DFT results

crystal & space group & functional & result \\
\hline
orthorhombic Mg₃In₂Sn & Cmmm & DFT (r2SCAN) & ωp 8.19 eV; root-mean-square Fermi velocity 12.8 ×10⁵ m/s; product of resistivity and mean free path 9.80 ×10⁻¹⁶ Ω m²; smallest principal plasma frequency 7.80 eV; maximum plasma frequency 8.76 eV; figure of merit ρλ along the optimal transport axis 9.05 ×10⁻¹⁶ Ω m² \\
trigonal PdPtGe₂ & P3̄m1 & DFT (r2SCAN) & ωp 6.97 eV; root-mean-square Fermi velocity 8.26 ×10⁵ m/s; product of resistivity and mean free path 9.11 ×10⁻¹⁶ Ω m²; smallest principal plasma frequency 5.53 eV; maximum plasma frequency 7.59 eV; figure of merit ρλ along the optimal transport axis 7.73 ×10⁻¹⁶ Ω m² \\
Zr4CN & Imma & DFT (r2SCAN) & ωp 3.19 eV; root-mean-square Fermi velocity 4.05 ×10⁵ m/s; product of resistivity and mean free path 20.3 ×10⁻¹⁶ Ω m²; smallest principal plasma frequency 3.13 eV; maximum plasma frequency 3.26 eV; figure of merit ρλ along the optimal transport axis 19.7 ×10⁻¹⁶ Ω m² \\
orthorhombic Ba₂Pt₃ & Cmce & DFT (r2SCAN) & ωp 2.57 eV; root-mean-square Fermi velocity 4.90 ×10⁵ m/s; product of resistivity and mean free path 39.5 ×10⁻¹⁶ Ω m²; smallest principal plasma frequency 1.47 eV; maximum plasma frequency 3.22 eV; figure of merit ρλ along the optimal transport axis 27.4 ×10⁻¹⁶ Ω m² \\
orthorhombic Mn₂Pd₈Te & Immm & DFT (r2SCAN) & ωp 3.29 eV; root-mean-square Fermi velocity 4.39 ×10⁵ m/s; product of resistivity and mean free path 20.9 ×10⁻¹⁶ Ω m²; smallest principal plasma frequency 3.01 eV; maximum plasma frequency 3.44 eV; figure of merit ρλ along the optimal transport axis 17.9 ×10⁻¹⁶ Ω m² \\
tetragonal Eu₂O₂Te & I4/mmm & DFT (r2SCAN) & ωp 2.08 eV; root-mean-square Fermi velocity 1.84 ×10⁵ m/s; product of resistivity and mean free path 30.0 ×10⁻¹⁶ Ω m²; smallest principal plasma frequency 0.52 eV; maximum plasma frequency 2.52 eV; figure of merit ρλ along the optimal transport axis 21.1 ×10⁻¹⁶ Ω m² \\
orthorhombic Mg₅Ir₂Cu & Pbam & DFT (r2SCAN) & ωp 3.73 eV; root-mean-square Fermi velocity 5.03 ×10⁵ m/s; product of resistivity and mean free path 19.8 ×10⁻¹⁶ Ω m²; smallest principal plasma frequency 3.39 eV; maximum plasma frequency 4.32 eV; figure of merit ρλ along the optimal transport axis 16.5 ×10⁻¹⁶ Ω m² \\
cubic Mg₆AlS₈ & Fm3̄m & DFT (r2SCAN) & ωp 1.91 eV; root-mean-square Fermi velocity 2.17 ×10⁵ m/s; product of resistivity and mean free path 31.4 ×10⁻¹⁶ Ω m² \\
SrAcGa3 & Cmcm & DFT (r2SCAN) & ωp 2.55 eV; root-mean-square Fermi velocity 3.59 ×10⁵ m/s; product of resistivity and mean free path 29.0 ×10⁻¹⁶ Ω m²; smallest principal plasma frequency 0.95 eV; maximum plasma frequency 3.14 eV; figure of merit ρλ along the optimal transport axis 19.2 ×10⁻¹⁶ Ω m² \\
Sr2IrIn2 & C2/m & DFT (r2SCAN) & ωp 3.03 eV; root-mean-square Fermi velocity 4.25 ×10⁵ m/s; product of resistivity and mean free path 25.0 ×10⁻¹⁶ Ω m²; smallest principal plasma frequency 1.90 eV; maximum plasma frequency 4.03 eV; figure of merit ρλ along the optimal transport axis 14.5 ×10⁻¹⁶ Ω m² \\
tetragonal Ti₈PdCu₃ & P4/mmm & DFT (r2SCAN) & ωp 3.00 eV; root-mean-square Fermi velocity 3.57 ×10⁵ m/s; product of resistivity and mean free path 20.6 ×10⁻¹⁶ Ω m²; smallest principal plasma frequency 1.93 eV; maximum plasma frequency 3.41 eV; figure of merit ρλ along the optimal transport axis 15.8 ×10⁻¹⁶ Ω m² \\
rhombohedral Mn₃Cr₃S₈ & R3̄m & DFT (r2SCAN) & ωp 1.23 eV; root-mean-square Fermi velocity 2.02 ×10⁵ m/s; product of resistivity and mean free path 75.3 ×10⁻¹⁶ Ω m²; smallest principal plasma frequency 1.12 eV; maximum plasma frequency 1.42 eV; figure of merit ρλ along the optimal transport axis 59.4 ×10⁻¹⁶ Ω m² \\
orthorhombic Mn₃Pd₃Pt₂ & Cmmm & DFT (r2SCAN) & ωp 4.61 eV; root-mean-square Fermi velocity 5.46 ×10⁵ m/s; product of resistivity and mean free path 13.9 ×10⁻¹⁶ Ω m²; smallest principal plasma frequency 4.24 eV; maximum plasma frequency 4.98 eV; figure of merit ρλ along the optimal transport axis 12.1 ×10⁻¹⁶ Ω m² \\
hexagonal Gd₇Pd₃ & P6₃mc & DFT (r2SCAN) & ωp 1.47 eV; root-mean-square Fermi velocity 2.00 ×10⁵ m/s; product of resistivity and mean free path 51.4 ×10⁻¹⁶ Ω m²; smallest principal plasma frequency 1.29 eV; maximum plasma frequency 1.76 eV; figure of merit ρλ along the optimal transport axis 35.1 ×10⁻¹⁶ Ω m² \\
tetragonal Mg₃Pd₁₂Au & P4/mmm & DFT (r2SCAN) & ωp 4.93 eV; root-mean-square Fermi velocity 3.82 ×10⁵ m/s; product of resistivity and mean free path 9.65 ×10⁻¹⁶ Ω m²; smallest principal plasma frequency 4.73 eV; maximum plasma frequency 5.03 eV; figure of merit ρλ along the optimal transport axis 9.35 ×10⁻¹⁶ Ω m² \\
tetragonal Pd₉ZnSb₂ & P4/mmm & DFT (r2SCAN) & ωp 2.01 eV; root-mean-square Fermi velocity 2.92 ×10⁵ m/s; product of resistivity and mean free path 41.8 ×10⁻¹⁶ Ω m²; smallest principal plasma frequency 2.01 eV; maximum plasma frequency 2.02 eV; figure of merit ρλ along the optimal transport axis 38.6 ×10⁻¹⁶ Ω m² \\
Ca2LaPd4Ga2 & C2/m & DFT (r2SCAN) & ωp 3.88 eV; root-mean-square Fermi velocity 5.02 ×10⁵ m/s; product of resistivity and mean free path 17.8 ×10⁻¹⁶ Ω m²; smallest principal plasma frequency 2.78 eV; maximum plasma frequency 5.01 eV; figure of merit ρλ along the optimal transport axis 12.2 ×10⁻¹⁶ Ω m² \\
tetragonal Ba₂NiIr₃Sn₄ & P4̄m2 & DFT (r2SCAN) & ωp 3.41 eV; root-mean-square Fermi velocity 3.76 ×10⁵ m/s; product of resistivity and mean free path 17.4 ×10⁻¹⁶ Ω m²; smallest principal plasma frequency 1.63 eV; maximum plasma frequency 4.02 eV; figure of merit ρλ along the optimal transport axis 12.6 ×10⁻¹⁶ Ω m² \\
tetragonal SrCoRhAs₂ & I4̄m2 & DFT (r2SCAN) & ωp 3.32 eV; root-mean-square Fermi velocity 4.29 ×10⁵ m/s; product of resistivity and mean free path 21.1 ×10⁻¹⁶ Ω m²; smallest principal plasma frequency 2.54 eV; maximum plasma frequency 3.65 eV; figure of merit ρλ along the optimal transport axis 17.9 ×10⁻¹⁶ Ω m² \\
cubic AcS & Fm3̄m & r2SCAN+rVV10 & ωp 6.17 eV; root-mean-square Fermi velocity 8.87 ×10⁵ m/s; product of resistivity and mean free path 12.1 ×10⁻¹⁶ Ω m² \\
Hf2Al & P63/mmc & DFT (r2SCAN) & ωp 3.86 eV; root-mean-square Fermi velocity 3.90 ×10⁵ m/s; product of resistivity and mean free path 13.2 ×10⁻¹⁶ Ω m²; smallest principal plasma frequency 3.57 eV; maximum plasma frequency 4.39 eV; figure of merit ρλ along the optimal transport axis 11.0 ×10⁻¹⁶ Ω m² \\
orthorhombic DyPtAl & Pnma & DFT (r2SCAN) & ωp 3.57 eV; root-mean-square Fermi velocity 4.60 ×10⁵ m/s; product of resistivity and mean free path 19.8 ×10⁻¹⁶ Ω m²; smallest principal plasma frequency 2.84 eV; maximum plasma frequency 3.91 eV; figure of merit ρλ along the optimal transport axis 17.0 ×10⁻¹⁶ Ω m² \\
tetragonal Y₂MgCu₄Ga₃ & P4̄m2 & DFT (r2SCAN) & ωp 5.18 eV; root-mean-square Fermi velocity 5.48 ×10⁵ m/s; product of resistivity and mean free path 10.9 ×10⁻¹⁶ Ω m²; smallest principal plasma frequency 4.15 eV; maximum plasma frequency 5.62 eV; figure of merit ρλ along the optimal transport axis 9.01 ×10⁻¹⁶ Ω m² \\
triclinic MnSi₄P₄ & P1 & DFT (r2SCAN) & ωp 1.72 eV; root-mean-square Fermi velocity 3.23 ×10⁵ m/s; product of resistivity and mean free path 58.4 ×10⁻¹⁶ Ω m²; smallest principal plasma frequency 1.45 eV; maximum plasma frequency 2.04 eV; figure of merit ρλ along the optimal transport axis 42.5 ×10⁻¹⁶ Ω m² \\
tetragonal RhCuAg & P4/nmm & DFT (r2SCAN) & ωp 5.24 eV; root-mean-square Fermi velocity 4.97 ×10⁵ m/s; product of resistivity and mean free path 10.6 ×10⁻¹⁶ Ω m²; smallest principal plasma frequency 4.20 eV; maximum plasma frequency 5.70 eV; figure of merit ρλ along the optimal transport axis 9.20 ×10⁻¹⁶ Ω m² \\
rhombohedral Co₂PtSn₄ & R3̄m & DFT (r2SCAN) & ωp 3.66 eV; root-mean-square Fermi velocity 4.28 ×10⁵ m/s; product of resistivity and mean free path 17.3 ×10⁻¹⁶ Ω m²; smallest principal plasma frequency 2.03 eV; maximum plasma frequency 4.25 eV; figure of merit ρλ along the optimal transport axis 13.1 ×10⁻¹⁶ Ω m² \\
monoclinic Ti₃Rh₆Al & P2₁/m & DFT (r2SCAN) & ωp 2.20 eV; root-mean-square Fermi velocity 2.18 ×10⁵ m/s; product of resistivity and mean free path 25.0 ×10⁻¹⁶ Ω m²; smallest principal plasma frequency 1.85 eV; maximum plasma frequency 2.60 eV; figure of merit ρλ along the optimal transport axis 17.9 ×10⁻¹⁶ Ω m² \\
monoclinic Co₂NiPt₈ & C2/m & DFT (r2SCAN) & ωp 3.86 eV; root-mean-square Fermi velocity 2.98 ×10⁵ m/s; product of resistivity and mean free path 11.8 ×10⁻¹⁶ Ω m²; smallest principal plasma frequency 3.48 eV; maximum plasma frequency 4.09 eV; figure of merit ρλ along the optimal transport axis 10.2 ×10⁻¹⁶ Ω m² \\
monoclinic CaAu₁₁Si & C2/m & DFT (r2SCAN) & ωp 4.90 eV; root-mean-square Fermi velocity 7.65 ×10⁵ m/s; product of resistivity and mean free path 16.5 ×10⁻¹⁶ Ω m²; smallest principal plasma frequency 4.68 eV; maximum plasma frequency 5.08 eV; figure of merit ρλ along the optimal transport axis 15.8 ×10⁻¹⁶ Ω m² \\
monoclinic V₈Mo₃ & C2/m & DFT (r2SCAN) & ωp 5.05 eV; root-mean-square Fermi velocity 3.40 ×10⁵ m/s; product of resistivity and mean free path 7.31 ×10⁻¹⁶ Ω m²; smallest principal plasma frequency 4.82 eV; maximum plasma frequency 5.32 eV; figure of merit ρλ along the optimal transport axis 6.76 ×10⁻¹⁶ Ω m² \\
RaSrCu3AmO7 & Pmm2 & r2SCAN+U & ωp 1.53 eV; root-mean-square Fermi velocity 1.61 ×10⁵ m/s; product of resistivity and mean free path 57.3 ×10⁻¹⁶ Ω m²; smallest principal plasma frequency 0.27 eV; maximum plasma frequency 2.58 eV; figure of merit ρλ along the optimal transport axis 23.6 ×10⁻¹⁶ Ω m² \\
orthorhombic ScHf₃Rh₄ & Pmmm & DFT (r2SCAN) & ωp 5.57 eV; root-mean-square Fermi velocity 5.40 ×10⁵ m/s; product of resistivity and mean free path 9.15 ×10⁻¹⁶ Ω m²; smallest principal plasma frequency 4.31 eV; maximum plasma frequency 6.39 eV; figure of merit ρλ along the optimal transport axis 7.35 ×10⁻¹⁶ Ω m² \\